Cu2CdSiO4 (C2/m, no. 12) | LDA | effective mass of electrons 0.50 m0
Sr3Sn2O7 (Cmmm, no. 65) | r2SCAN+rVV10 | effective mass of electrons 0.30 m0
Ba2SrMgS4 (P2/m) | PBEsol | effective mass of electrons 0.44 m0
Mg2HfTiN4 (P2/m) | rSCAN (remark: doubtful) | effective mass of electrons 0.44 m0
Sn2TeSe2S4 (C2, no. 5) | MS0 | effective mass of electrons 0.55 m0
LaBiO2I2 (P4mm, no. 99) | r2SCAN-L | effective mass of electrons 0.28 m0
AuGaS2 (R-3m, no. 166) | AK13 | effective mass of electrons 0.36 m0
Cs2SnP2 (Ibam, no. 72) | LDA | effective mass of electrons 0.78 m0
Mg4CdS5 (I-4m2, no. 119) | LDA | effective mass of electrons 0.22 m0
Zn2SnSeS3 (Cm) | SG4 | effective mass of electrons 0.20 m0
AuBiO4 (I-4, no. 82) | HLE16 | effective mass of electrons 0.85 m0
Ge7S3Se4 (R3m, no. 160) | LDA (remark: doubtful: the gap is so narrow that the bands may be inverted) | effective mass of electrons 0.11 m0
AgCd2GaSe3S (Cm, no. 8) | PBEsol | effective mass of electrons 0.06 m0
K2LiYI6 (R3, no. 146) | WC (remark: doubtful) | effective mass of electrons 1.84 m0
CaFeBiHfO6 (R3, no. 146) | r2SCAN+rVV10 (remark: not the ground state) | effective mass of electrons 2.89 m0
Rb3AgBr2 (I4/mmm) | PBEsol | effective mass of electrons 0.44 m0
Rb3HCl2 (P-3m1, no. 164) | r2SCAN+rVV10 | effective mass of electrons 0.47 m0
MgCd5S4Se2 (Cm) | WC | effective mass of electrons 0.13 m0
Ba2Al2O5 (I-42m, no. 121) | PBEsol | effective mass of electrons 0.53 m0
NaScCdCl6 (P3, no. 143) | r2SCAN | effective mass of electrons 2.12 m0
RbNaLi2S2 (P4mm, no. 99) | PBEsol+SOC | effective mass of electrons 0.34 m0
LaCl2I (R-3m, no. 166) | r2SCAN | effective mass of electrons 8.35 m0
ZnCd2C3N6 (C2/m, no. 12) | r2SCAN+D3(BJ)-ATM (remark: doubtful) | effective mass of electrons 0.71 m0
Ga4AlP2Bi2Sb (Cm) | HSE12s | effective mass of electrons 0.04 m0
NaAsTe2 (R3m, no. 160) | TPSS | effective mass of electrons 0.11 m0
RbTlIn2Cl4 (P2/m) | r2SCAN (remark: doubtful) | effective mass of electrons 0.42 m0
Ca5S4Se (C2/m, no. 12) | LDA (remark: doubtful) | effective mass of electrons 0.36 m0
Al8PAs3Sb4 (R3m) | r2SCAN (remark: doubtful) | effective mass of electrons 0.38 m0
GaBAsSb (I212121, no. 24) | r2SCAN (remark: doubtful) | effective mass of electrons 0.29 m0
Mg4Hg2Te3S3 (P1, no. 1) | r2SCAN | effective mass of electrons 0.21 m0
Al4SiGe3P4 (Cm, no. 8) | PBEsol (remark: doubtful) | effective mass of electrons 0.27 m0
MgCd4S2Se3 (R3m, no. 160) | PBEsol | effective mass of electrons 0.10 m0